With MACE-MPA-0 (machine-learned potential), we obtain for GeSi5 in P3m1 a heat of formation of 0.0 eV atom⁻¹.
With PBE, we obtain for Cr2Fe10Nd in Immm a heat of formation of 0.0 eV atom⁻¹.